Computed values

crystal, case, functional, remark, result
monoclinic hafnium dioxide, "vacancy–S complex (VHf–SO), charge -1, spin 1/2, on the O site with 3 Hf at a mean 2.08 Å, about C1 symmetry, nucleus: O with 3 Hf at 2.06 to 2.11 Å, 3.11 Å from the atom with the most spin", PBEsol on HSE06 geometries, this charge is never the stable one, isotropic ¹⁷O hyperfine coupling a -11.5 MHz; axial ¹⁷O hyperfine coupling b (A∥ = a + 2b) -5.34 MHz; quadrupole coupling eQVzz/h of ¹⁷O 0.62 MHz; net spin on the atom (in its Voronoi cell) 0.043 electrons
α-cristobalite SiO2(101) with 4.9 OCH3 per nm², "surface C atom (bonded to 3 H, and to C of the adsorbate; 1.7 Å above the adsorbate-free surface's top heavy atom) beside reacted GaMe3 (split into C2H6Ga (on O) and C2H6 (with CH3 from the slab, with no bond to the surface)), coverage 0.61 per nm²", r2SCAN+rVV10, other products may be lower, bond length C-H 1.09 Å; bond length C-C (to the adsorbate) 1.52 Å